Calculated properties

With r2SCAN+rVV10, we obtain for the (150) surface plane of InBr (indium bromide) (Cmcm) a surface energy of 0.27 J/m².
With r2SCAN+rVV10, we obtain for LaTa$_{2}$Ge$_{2}$ (lanthanum tantalum germanide) (I4/mmm) a bulk modulus of 130 GPa.
Calculations on Fe3ZnB2 (C2/m, monoclinic) with r2SCAN meta-GGA yield a formation energy of -0.17 eV per atom.
Calculations on the perovskite TmCrO$_{3}$ (121) surface with band alignment (HSE06, as a correction to r2SCAN+U+rVV10) (remark: about 0.3 eV less on a face of like energy; 4f levels left out) yield a barrier for holes from GaAs by HSE06 at the most stable face of 1.61 eV.